Calculated properties

bare amorphous HfO2, surface Hf atom (bonded to 5 O, and to Cl of the adsorbate; 1.7 Å below the adsorbate-free surface's top heavy atom) beside reacted SiMe3Cl (split into C3H9Si (on O) and Cl (on Hf)), coverage 0.84 per nm² | r2SCAN ΔSCF on r2SCAN+rVV10 geometries (remark: its lab check passed, but had no case like this; one small patch, and a learned potential made the glass; its calibration, in a metal, may not carry over; other products may be lower; less sure for a transition metal in a compound) | Hf 4f7/2 BE (vs. E_vac of the adsorbate-free surface, one-point calibration to experiment): 22.03 eV